First-principles data

r²SCAN+rVV10 predicts that Cs2RhOCl5 (Cmcm, No. 63) has a largest local spin moment inside an integration sphere of 0.88 Bohr magnetons.

r²SCAN+U predicts that ZnFeGe2O6 (P21/c) has a largest local spin moment inside an integration sphere of 3.45 Bohr magnetons and an energy of the most stable non-altermagnetic spin configuration with respect to the most stable altermagnetic one of -5.9 meV per magnetic atom.

r2SCAN predicts that ZrTiMn4 (C2/m, No. 12) has a largest local spin moment inside an integration sphere of 3.31 Bohr magnetons.

r2SCAN gives Y7Co2S2 (Imm2, No. 44) a largest local spin moment inside an integration sphere of 1.32 Bohr magnetons and an energy of the most stable non-altermagnetic spin configuration with respect to the most stable altermagnetic one of -0.5 meV per magnetic atom.

r²SCAN+U gives CoTeO3 (Pnma, No. 62) a largest local spin moment inside an integration sphere of 2.61 Bohr magnetons, an avg. spin splitting (VBM − 1 eV to VBM) of 0.024 eV, an average spin splitting in the lowest 1 eV of unoccupied states of 0.019 eV and an energy of the most stable non-altermagnetic spin configuration with respect to the most stable altermagnetic one of 0.4 meV per magnetic atom.

r²SCAN+U gives Y2AlCrO6 (P2_1/c, No. 14) a largest local spin moment inside an integration sphere of 2.40 Bohr magnetons and an energy of the most stable non-altermagnetic spin configuration with respect to the most stable altermagnetic one of -0.6 meV per magnetic atom.

r2SCAN predicts that CsV2OS2 (P4/mmm) has a largest local spin moment inside an integration sphere of 1.61 Bohr magnetons and an energy of the most stable non-altermagnetic spin configuration with respect to the most stable altermagnetic one of -2.2 meV per magnetic atom.

r2SCAN gives Ca2RhIr3 (R-3m, No. 166) a largest local spin moment inside an integration sphere of 0.19 Bohr magnetons.

r2SCAN gives MgMnRu2 (P4/mmm) a largest local spin moment inside an integration sphere of 3.15 Bohr magnetons.

r2SCAN gives Ir3S8 (R-3, No. 148) a largest local spin moment inside an integration sphere of 0.22 Bohr magnetons.

r2SCAN predicts that Y2Mn4Al3C3 (C2/c) has a largest local spin moment inside an integration sphere of 2.44 Bohr magnetons and an energy of the most stable non-altermagnetic spin configuration with respect to the most stable altermagnetic one of -41 meV per magnetic atom.

r2SCAN gives CrRh2Pd (R-3m) a largest local spin moment inside an integration sphere of 2.48 Bohr magnetons.

r2SCAN predicts that Mg4CoZn (I4/mcm, No. 140) has a largest local spin moment inside an integration sphere of 1.43 Bohr magnetons.

r²SCAN+U gives RaCrP2O7 (P-1, No. 2) a largest local spin moment inside an integration sphere of 3.11 Bohr magnetons.

r2SCAN predicts that KCoNp2S4 (Cmcm) has a largest local spin moment inside an integration sphere of 3.58 Bohr magnetons.

r2SCAN predicts that Co2Sn3 (P63/mmc) has a largest local spin moment inside an integration sphere of 1.09 Bohr magnetons.